First-principles data

PBEsol on HSE06 geometries run on β-Si3N4 (space group P63/m), vacancy of N, charge 0, spin 1/2, on the N site with 3 Si at a mean 1.73 Å, about Cs symmetry, nucleus: N with 3 Si at 1.73 to 1.76 Å, 4.25 Å from the atom with the most spin, mean of 2 alike finished: isotropic hyperfine parameter A_iso of ¹⁴N = 6.72 MHz, dipolar hyperfine coupling T of ¹⁴N (A∥ = A_iso + 2T) = 0.96 MHz, ¹⁴N quadrupole coupling constant e²qQ/h = -2.24 MHz, integrated spin magnetization in the atom's Voronoi volume = 0.021 electrons